Computed values

[HSE06] Ra3Ge2Si2Se [Ima2]: theoretical lowest direct bandgap = 1.25 eV, theoretical band gap with SOC = 1.25 eV
[G₀W₀@r²SCAN (with r²SCAN's spin-orbit coupling added)] BiSc(BO3)2 [R-3]: theoretical E_g^dir (G0W0+SOC) = 5.51 eV, theoretical E_g,dir − E_g (G0W0+SOC) = 0.27 eV